## a-Ge₂₃Te₄₄Se₃₃ (at.%)
r2SCAN with HSE06's shift results
remark: a learned potential made the glass
n(1550 nm): 3.589

## a-Ge₄₃As₁₇Se₄₀ (at.%)
r2SCAN+rVV10 results
remark: a learned potential made the glass
volumetric mass density: 4.718 g/cm^3
tensile modulus: 31.3 GPa
⟨CN⟩: 3.03
mean bond length: 2.461 Å
formation energy E_f: -0.0681 eV atom⁻¹

## a-La₀.₄₇Hf₀.₃Al₀.₂₃O₀.₆₆N₀.₆₆
r2SCAN+rVV10 results
remark: a learned potential made the glass
volumetric mass density: 6.708 g/cm^3
tensile modulus: 105 GPa
average number of nearest neighbors per cation: 5.40
mean bond length: 2.278 Å
formation energy E_f: -2.54 eV atom⁻¹

## a-In₂O₃–ZnO–SnO₂ (33.3 mol% In₂O₃, 40 mol% ZnO, 26.7 mol% SnO₂)
r²SCAN results
remark: a learned potential made the glass
static dielectric constant: 14.6

## a-H₄₄C₂₉Si₂₇ (density 2.104 g/cm³)
r2SCAN with HSE06's shift results
remark: a learned potential made the glass; this method failed a lab check: refractive index
n(633 nm): 2.178

## a-(TiO₂)₀.₈₃(La₂O₃)₀.₁₀₅(Bi₂O₃)₀.₀₆₄
r2SCAN with HSE06's shift results
remark: a learned potential made the glass
calculated Eg (Tauc): 3.90 eV
n(633 nm): 2.348

## a-Ge₁₀Sb₁₀Te₅₈Se₂₂ (at.%)
r2SCAN with HSE06's shift results
remark: a learned potential made the glass
n(1550 nm): 4.174

## a-(B₂O₃)₀.₂₈₂(GeO₂)₀.₄₆₂(SiO₂)₀.₂₅₆
r2SCAN+rVV10 results
remark: a learned potential made the glass
volumetric mass density: 2.682 g/cm^3
tensile modulus: 37.0 GPa
average number of nearest neighbors per cation: 3.57
mean bond length: 1.579 Å
formation energy E_f: -2.29 eV atom⁻¹

## a-Ag₁₉Ge₂₄Se₃₇S₂₀ (at.%)
r2SCAN+rVV10 results
remark: a learned potential made the glass
volumetric mass density: 4.895 g/cm^3
tensile modulus: 29.2 GPa
⟨CN⟩: 3.46
mean bond length: 2.496 Å
formation energy E_f: -0.173 eV atom⁻¹

## amorphous Si84Sr16 oxynitride with 78% N
r²SCAN results
remark: a learned potential made the glass
static dielectric constant: 8.53

## a-(In₂O₃)₀.₁₈₃(SnO₂)₀.₃₆₇(GeO₂)₀.₂₉₆(SiO₂)₀.₁₅₄
r²SCAN results
remark: a learned potential made the glass
static dielectric constant: 12.2

## amorphous Hf67Zr21Ta12 oxide
r²SCAN results
remark: a learned potential made the glass
static dielectric constant: 20.5

## a-(ZrO₂)₀.₆₉₃(Al₂O₃)₀.₃₀₇
r2SCAN with HSE06's shift results
remark: a learned potential made the glass
calculated Eg (Tauc): 5.28 eV
n(633 nm): 1.994

## amorphous Ta84Al16 oxide
r²SCAN results
remark: a learned potential made the glass
static dielectric constant: 15.8

## a-Si₀.₈₇Al₀.₁₃O₀.₉₀₈N₀.₆₈₅
r2SCAN with HSE06's shift results
remark: a learned potential made the glass
calculated Eg (Tauc): 5.50 eV
n(633 nm): 1.740

## amorphous Ge42As21Te37
r2SCAN with HSE06's shift results
remark: a learned potential made the glass
n(1550 nm): 4.562